DFT results

| Compound | Space group | Functional | Result |
|---|---|---|---|
| Cu₂GeS₂Se | Imm2 | DFT-PBEsol | V/N 19 Å^3/atom |
| Ti₄Mo | I4/m | DFT-r2SCAN | unit-cell parameter a 7.247 Å; unit cell dimension c 3.202 Å; crystallographic density Dx 5.677 g/cm³; ⟨dNN⟩ 2.661 Å; min. internuclear distance 2.661 Å |